DFT results

* amorphous WO3 with 4.1 OH per nm² (a model of tungsten's native oxide) versus methylated amorphous SiO2 (a model of SiOCH), with 2.8 Si-CH3 and 1.4 OH per nm², initial uptake of bis(ethylcyclopentadienyl)ruthenium after the inhibitor butylphosphonic acid (100 Pa; a full layer wherever it stays), at 10 Pa precursor: transition-state theory on rev-vdW-DF2//r2SCAN+rVV10 (no better than guessing on published processes) (remark: this method missed its lab check on sticking probabilities; first steps on ideal surfaces, not a film's selectivity; one patch of a glass that a learned potential made; the slab may have a lower form; this approach missed its lab check on selectivity; uptake on oxidised W is rough) base-10 logarithm of the oxidized-W-to-SiOCH uptake rate ratio at 150 °C 6.5, base-10 logarithm of the oxidized-W-to-SiOCH uptake rate ratio at 250 °C 4.9, base-10 logarithm of the oxidized-W-to-SiOCH uptake rate ratio at 350 °C 4.0